Calculated properties

PBEsol ΔSCF on r2SCAN+rVV10 geometries gives a Sr atom (in C10H15Sr; bonded to 5 C, and to 4 O of the surface) of reacted Sr(C5Me5)2 (split into C10H15Sr (on O) and C10H16 (with H from the slab, with no bond to the surface)) on α-cristobalite SiO2(101) slab with single (Q3) silanols at a coverage of 4.9 nm⁻² (surface coverage 0.61 nm⁻²) (remark: not checked against measurements; other products may be lower) a core-level Sr 3d5/2 binding-energy shift (relative to Sr bonded to 10 C in gaseous Sr(C5Me5)2) of -0.27 eV.